{"formula": "TaVS5", "sg": "I4mm", "xc": "PET-MAD-S 1.6 (machine-learned potential)", "V/N [Å^3/atom]": 31.6}
{"formula": "SnSi2Ge3", "sg": "I-4m2", "case": "-1.5% biaxial strain in the (001) plane", "xc": "PBE", "V/N [Å^3/atom]": 24.0}
{"formula": "La2Pd2Bi", "sg": "P4/mbm", "xc": "PET-MAD-S 1.6 (machine-learned potential)", "V/N [Å^3/atom]": 25.6}
{"formula": "NaLaTiO4", "sg": "I4mm", "xc": "PBEsol", "V/N [Å^3/atom]": 12.7}